First-principles data

* polar orthorhombic ZrO2 containing Ge on 6.25% of cation sites and uncompensated V_O on 3.12% of O sites, stress-free, one quasi-random Zr30Ge2O62 cell, single domain, axis 1 the long one and 3 along the polarization as counted from fluorite: PBEsol (remark: not checked against measurements; functionals disagree widely) e33 piezoelectric coefficient -1.77 C m⁻²
* the gas-phase reaction SnH3(NEtMe) → SnH3(NHMe) + C2H4: ωB97M-V//PBE0-D3(BJ) (remark: not checked against measurements) ΔH‡ (298 K), one step 260.9 kJ/mol, activation Gibbs energy ΔG‡ at 298 K and 1 bar for a single step 261 kJ/mol, activation Gibbs energy ΔG‡ at 500 K and 1 bar for a single step 261 kJ/mol, activation Gibbs energy ΔG‡ at 700 K and 1 bar for a single step 262 kJ/mol
* an O vacancy near the interface of amorphous Al2O3 on amorphous InGaZn4O7, 1.9 Å into the amorphous Al2O3 from interface 1, total charge +2, reaction: H in the O vacancy + H on a nearby anion → the vacancy + H2: HISS + transition-state theory with a kT/h prefactor (remark: one path at one site in one model; not checked against measurements) log10 of the ZPE-corrected reverse rate constant in s⁻¹ at 125 °C 5.9, log10 of the ZPE-corrected reverse rate constant in s⁻¹ at 400 °C 9.0
* diamond-cubic Ge, substitutional Mg dopant (MgGe), at the measured lattice, charge -2, atom: Ge with 3 Ge at 2.42 to 2.43 Å and 1 Mg at 2.50 Å, 2.5 Å from the defect: r²SCAN ΔSCF (remark: such values missed their lab check; one k-point can split like atoms by about 0.3 eV) change in germanium 2p binding energy from its perfect-crystal value -1.15 eV, Ge 2p initial-state CLS vs. defect-free bulk -1.12 eV, final-state relaxation contribution to the Ge 2p BE shift from the perfect-lattice value -0.03 eV
* Si(111) with one H on each top Si atom, etch step (*Si)3SiCl + Cl2(g) → (*Si)2SiCl2 + *SiCl (Cl2 breaking the Si-Si back bond), 1.15 nm² cell: rev-vdW-DF2//r²SCAN+rVV10 (remark: not checked against measurements) energy of adsorption before the reaction step (negative if bound) -0.25 eV
* bare RuAl(110), surface Ru atom (bonded to H, 6 Al and 4 Ru; 0.1 Å above the adsorbate-free surface's top heavy atom) beside intact adsorbed SiH3(NEt2), coverage 1.00 per nm²: PBEsol ΔSCF on r²SCAN+rVV10 geometries (remark: its lab check passed, but had no case like this; its calibration, in a metal, may not carry over; at best metastable, as a reacted form is lower) Ru 3d5/2 core-level binding energy (CLBE, Fermi-level reference, aligned to one measured peak) 278.67 eV
* initially bare Al(100), after adsorbing 3.1 H per nm², 1.27 nm² cell: RPBE//r²SCAN+rVV10 (remark: r2SCAN+rVV10 missed its lab check on level shifts) work function 4.19 eV, work function change relative to the unmodified surface -0.05 eV
* first intermediate in the aqueous cleavage of the Si-O bond of Si(OH)-O at a corner of the prism Si6O9, on the edge between its two triangles, whose other corners bear H (a cluster model of SiO2) by water, 3 further explicit waters, in pure water, associative path; at this point: adduct: B3LYP-D4/C-PCM Si-O bond distance (bond to the leaving group) 1.666 angstrom